## Bi on 1L 1T-PtSe₂ (one adsorbed atom)
r²SCAN+rVV10 results
closest Se separation at the diffusion saddle point (lowest-barrier hop): 3.06 Å
zTS − z_top(clean) for the lowest-barrier hop: 2.60 Å
Bader charge at the transition state of the lowest-barrier hop: 0.23 e
adatom spin moment magnitude (Hirshfeld) at the lowest-barrier hopping saddle point: 2.18 μ_B